{"compound": "hydroxylated α-Al2O3(1-102), with 4.1 terminal OH and 4.1 bridging OH per nm², after adsorbing 6.6 HCl per nm²", "system": "1.22 nm² cell", "method": "r2SCAN+rVV10", "remark": "a rebuilt layer, which a real surface needn't reach; the starting surface has a lower form", "mean QTAIM (Bader) atomic charge of added H bonded to 1 O [e]": 0.63, "mean length of the H-O bonds formed by added H with O coordination number 1 [Å]": 0.982}
{"compound": "bare Ir(100) following oxygen adsorption, 20.4 × 10¹⁴ cm⁻² O added", "system": "1.18 nm² cell", "method": "r2SCAN+rVV10", "remark": "a rebuilt layer, which a real surface needn't reach; r2SCAN+rVV10's magnetism here may be an artefact; this coverage is unstable against its neighbours, or a lower structure was missed", "mean QTAIM (Bader) atomic charge of added O bonded to 2 Ir [e]": -0.76, "mean length of the O-Ir bonds formed by added O with Ir coordination number 2 [Å]": 1.909}
{"compound": "pristine m-WO3(001) after substitution of S for 1.8 O/nm²", "system": "1.08 nm² cell", "method": "r2SCAN+rVV10", "mean QTAIM (Bader) atomic charge of added S bonded to 1 W [e]": -0.50, "mean length of the S-W bonds formed by added S with W coordination number 1 [Å]": 2.119}
{"compound": "bare Al(100) following sulfur adsorption, 3.1 × 10¹⁴ cm⁻² S added", "system": "1.27 nm² cell", "method": "r2SCAN+rVV10", "remark": "a rebuilt layer, which a real surface needn't reach", "mean QTAIM (Bader) atomic charge of added S bonded to 3 Al [e]": -1.63, "mean length of the S-Al bonds formed by added S with Al coordination number 3 [Å]": 2.317}
{"compound": "fluorinated (110) surface of rutile GeO2 bearing 5.6 terminal and 5.6 bridging F atoms per nm², following uptake of 7.5 HF molecules per nm²", "system": "1.07 nm² cell", "method": "r2SCAN+rVV10", "remark": "a rebuilt layer, which a real surface needn't reach; sensitive to the slab's thickness", "mean QTAIM (Bader) atomic charge of added H bonded to 1 O [e]": 0.67, "mean length of the H-O bonds formed by added H with O coordination number 1 [Å]": 0.984}
{"compound": "initially bare anatase TiO2(001), after adsorbing 5.5 HF per nm²", "system": "1.28 nm² cell", "method": "r2SCAN+rVV10", "remark": "a rebuilt layer, which a real surface needn't reach; the starting surface has a lower form", "mean QTAIM (Bader) atomic charge of added H bonded to 1 O [e]": 0.64, "mean length of the H-O bonds formed by added H with O coordination number 1 [Å]": 0.977}
{"compound": "bare TiO2-terminated tetragonal SrTiO3(001) after adsorption of 0.8 HCl per nm²", "system": "1.21 nm² cell", "method": "r2SCAN+rVV10", "mean QTAIM (Bader) atomic charge of added Cl bonded to 1 Ti [e]": -0.61, "mean length of the Cl-Ti bonds formed by added Cl with Ti coordination number 1 [Å]": 2.253}
{"compound": "structurally rearranged, initially clean (001) face of monoclinic ZrO2 that has adsorbed 16.8 HF molecules per square nanometer", "system": "1.07 nm² cell", "method": "r2SCAN+rVV10", "remark": "a rebuilt layer, which a real surface needn't reach", "mean QTAIM (Bader) atomic charge of added H bonded to 1 O [e]": 0.65, "mean length of the H-O bonds formed by added H with O coordination number 1 [Å]": 0.977}
{"compound": "initially bare NbN(100), after replacing 1.3 N per nm² by 3 F each", "system": "0.78 nm² cell", "method": "r2SCAN+rVV10", "mean QTAIM (Bader) atomic charge of added F bonded to 1 Nb [e]": -0.67, "mean length of the F-Nb bonds formed by added F with Nb coordination number 1 [Å]": 1.900}
{"compound": "bare Ag(111) following oxygen adsorption, 27.8 × 10¹⁴ cm⁻² O added", "system": "0.86 nm² cell", "method": "r2SCAN+rVV10", "remark": "a rebuilt layer, which a real surface needn't reach; the slab may be too thin", "mean atoms-in-molecules (AIM) charge on added O attached to 4 Ag and sitting more than 0.6 Å below the highest of them [e]": -0.99, "mean length of the bonds from added O to its Ag neighbours (4 bonded, one or more over 0.6 Å higher than the O) [Å]": 2.145}
{"compound": "initially bare Ni(111), after adsorbing 14.4 S per nm²", "system": "0.62 nm² cell", "method": "r2SCAN+rVV10", "remark": "a rebuilt layer, which a real surface needn't reach; its electronic state is in doubt", "mean QTAIM (Bader) atomic charge of added S bonded to 4 Ni [e]": -0.53, "mean length of the S-Ni bonds formed by added S with Ni coordination number 4 [Å]": 2.190}
{"compound": "GaN(10-10) terminated with one F per top Ga and one H per top N, after adsorption of 4.1 HF per nm²", "system": "0.99 nm² cell", "method": "r2SCAN+rVV10", "remark": "a rebuilt layer, which a real surface needn't reach", "mean QTAIM (Bader) atomic charge of added F bonded to 2 Ga [e]": -0.76, "mean length of the F-Ga bonds formed by added F with Ga coordination number 2 [Å]": 1.960}
{"compound": "OH-capped Si(111) with 2.6 OH per nm² swapped for Cl (one OH on every top Si before exchange)", "system": "1.15 nm² cell", "method": "r2SCAN+rVV10", "mean QTAIM (Bader) atomic charge of added Cl bonded to 1 Si [e]": -0.77, "mean length of the Cl-Si bonds formed by added Cl with Si coordination number 1 [Å]": 2.094}
{"compound": "AlN(0001) with 75% of the surface Al atoms terminated by NH2 and 25% by NH3, after adsorption of 2.0 HF/nm²", "system": "1.00 nm² cell", "method": "r2SCAN+rVV10", "remark": "the polar slab has an unscreened field", "mean QTAIM (Bader) atomic charge of added H bonded to 1 N [e]": 0.40, "mean length of the H-N bonds formed by added H with N coordination number 1 [Å]": 1.018}
{"compound": "initially bare Si0.5Ge0.5(100), with buckled dimers (p(2×2)), after adsorbing 13.1 O per nm²", "system": "1.23 nm² cell", "method": "r2SCAN+rVV10", "remark": "a rebuilt layer, which a real surface needn't reach; one random arrangement of the alloy", "mean atoms-in-molecules (AIM) charge on added O attached to 2 Si and sitting more than 0.6 Å below the highest of them [e]": -1.70, "mean length of the bonds from added O to its Si neighbours (2 bonded, one or more over 0.6 Å higher than the O) [Å]": 1.632}
{"compound": "bare Au(111) following chlorine adsorption, 13.7 × 10¹⁴ cm⁻² Cl added", "system": "0.87 nm² cell", "method": "r2SCAN+rVV10", "remark": "a rebuilt layer, which a real surface needn't reach", "mean QTAIM (Bader) atomic charge of added Cl bonded to 1 Au [e]": -0.29, "mean length of the Cl-Au bonds formed by added Cl with Au coordination number 1 [Å]": 2.263}
{"compound": "initially bare Cu(100), after adsorbing 7.9 S per nm²", "system": "1.01 nm² cell", "method": "r2SCAN+rVV10", "mean QTAIM (Bader) atomic charge of added S bonded to 4 Cu [e]": -0.57, "mean length of the S-Cu bonds formed by added S with Cu coordination number 4 [Å]": 2.245}
{"compound": "initially bare α-MoO3(010), after adsorbing 7.0 HBr per nm²", "system": "1.29 nm² cell", "method": "r2SCAN+rVV10", "remark": "a rebuilt layer, which a real surface needn't reach; the slab may be too thin", "mean QTAIM (Bader) atomic charge of added Br bonded to 1 Mo [e]": -0.32, "mean length of the Br-Mo bonds formed by added Br with Mo coordination number 1 [Å]": 2.444}
{"compound": "α-quartz SiO2(10-10) with 7.6 vicinal silanols per nm², after adsorbing 3.1 HCl per nm²", "system": "1.31 nm² cell", "method": "r2SCAN+rVV10", "mean QTAIM (Bader) atomic charge of added Cl bonded to 1 H [e]": -0.45, "mean length of the Cl-H bonds formed by added Cl with H coordination number 1 [Å]": 1.336}
{"compound": "initially unpassivated InP(110) with iodine adsorbed to an areal density of 1.4 atoms/nm²", "system": "1.47 nm² cell", "method": "r2SCAN+rVV10", "mean QTAIM (Bader) atomic charge of added I bonded to 1 P [e]": -0.16, "mean length of the I-P bonds formed by added I with P coordination number 1 [Å]": 2.462}
{"compound": "4H-SiC(000-1), with one H on each top C atom, after adsorbing 3.1 HF per nm²", "system": "0.98 nm² cell", "method": "r2SCAN+rVV10", "remark": "a rebuilt layer, which a real surface needn't reach; on the hexagonally stacked one of this polytype's two terraces", "mean QTAIM (Bader) atomic charge of added F bonded to 1 Si [e]": -0.87, "mean length of the F-Si bonds formed by added F with Si coordination number 1 [Å]": 1.584}